Computed values

Compound, Space group, Method, Absorption of a small sphere in water (400 to 700 nm) [μm²/μm³], Absorption of a small sphere in water (700 to 1350 nm) [μm²/μm³]
cubic Sr4ScTi3O12, Im-3m, DFT (r2SCAN), 0.18, 0.82
rhombohedral Rh4Zn3Si, R-3m, DFT (r2SCAN), 17, 7.5
ZrIrZn11, C2/m, DFT (r2SCAN), 14, 4.6
monoclinic Sc3AsOS, P21/m, DFT (r2SCAN), 17, 16
orthorhombic LaY2Al, Immm, DFT (r2SCAN), 17, 4.9
tetragonal CaMg2Ni2, I4/mmm, DFT (r2SCAN), 16, 4.6
rhombohedral ThReI, R-3m, r²SCAN+rVV10, 10, 5.3
monoclinic Sr2Rh2Al3, C2/m, DFT (r2SCAN), 23, 7.6
La3Pd8Zn, R3m, DFT (r2SCAN), 14, 4.7
Sc5Rh4Al, P4/mmm, DFT (r2SCAN), 20, 5.9
monoclinic ZrNb4, C2/m, DFT (r2SCAN), 15, 3.3
orthorhombic Pd2PtIn, Pmmn, DFT (r2SCAN), 20, 4.7